DFT results

* ordered W₀.₅Mo₀.₅Ge₀.₅Si₁.₅(110) surface (P4mm), film 4.6 angstroms in thickness: GGA-PBEsol density of states within about 0.2 eV of the Fermi level 0.764 states/eV per atom
* Bi₃Se₄ (R3̄m), sheet, 1 ML: PBE+D4 density of states within about 0.2 eV of the Fermi level 0.328 states/eV per atom
* FeB-type hafnium monosilicide(010) surface, film 5.6 angstroms in thickness: GGA-PBEsol density of states within about 0.2 eV of the Fermi level 0.392 states/eV per atom
* C40 TaSi2 (P6222), (0001) surface, 11.0 Å film: DFT-LDA density of states within about 0.2 eV of the Fermi level 0.733 states/eV per atom
* W₅Mo₂ (C2/m): vdW-DF-C09 density of states within about 0.2 eV of the Fermi level 0.505 states/eV per atom
* LaYC₂I₂ (Cm): optB88-vdW density of states within about 0.2 eV of the Fermi level 0.279 states/eV per atom
* LaRhSi₃(100) surface (I4mm), film 8.5 angstroms in thickness: GGA-PBEsol (remark: doubtful) density of states within about 0.2 eV of the Fermi level 0.482 states/eV per atom
* W₂Mo (Fmmm): GGA-PBE density of states within about 0.2 eV of the Fermi level 0.513 states/eV per atom, mean Fermi velocity 7.445 10⁵ m/s